DFT results

compound; symmetry; case; measured; theory; remark; result
Al2InP2As; P3m1; -; -; SevenNet-l3i5 (machine-learned potential); -; formation energy per atom -0.4 eV per atom
Ru3MnSi3; Pnma; -; -; DFT (PBE); -; formation energy per atom -0.5 eV per atom
FeSbCl; Pmn21; constrained to the FeBiCl lattice; -; DFT-LDA; -; magnetic moment 0.8 Bohr magnetons per atom
Sc12MnCoTe4; P-62m; at 4 GPa; -; DFT (PBEsol); -; computed bandgap 0.0 eV
TaNbAsP; Imm2; +1.5% biaxial strain in the (001) plane; -; vdW-DF; -; ⟨vF⟩ 3.351 10⁵ m/s
FeNi3; R-3m; biaxial ε∥ = +1%, (11-20) plane; unstrained FeNi3 (Cu3Au type, Pm-3m): saturation moment per atom 1.2 μB (0 K, ordered state); DFT-LDA; -; magnetic moment 1.0 Bohr magnetons per atom
V7Ta3Ge6; P-62m; biaxial ε∥ = +3%, (10-10) plane; -; SevenNet-0 (machine-learned potential); -; "elastic strain energy 18.11 meV/atom; mean in-plane normal stress in the tension-positive convention 6.236 GPa"
Pb4V3O13Se; R3m; -; -; PBE+U; -; maximum local spin moment 1.030 Bohr magnetons
tungstic oxide; Pm-3m; -; -; DFT-LDA; without LO-TO splitting; top zone-centre optical mode 597 1/cm
WCaBa2S6; I4/m; -; -; GLLB-SC; -; computed direct gap Eg,dir 1.118 eV
InCdAlO4; R3m; -; -; DFT (PBEsol); -; wavenumber of the lowest-lying optical phonon at the Brillouin zone centre (negative if imaginary) 68.68 1/cm
ordered Ge0.625Si0.375; R3m; +2.25% axial strain along [0001] at fixed cross-section; -; GFN1-xTB (tight binding); -; computed bandgap 0.3 eV